First-principles data

crystal & system & method & Mo–O bond length in the adsorbate [Å] \\
\hline
MoO(PhEt) adsorbed on Mo(111) & PhEt: ethylbenzene & rev-vdW-DF2 & 1.98 \\
adsorbed MoO$_{2}$NBr on β-phase Mo$_{2}$N(001) with a mixed Mo–N termination & - & rev-vdW-DF2 & 1.97 \\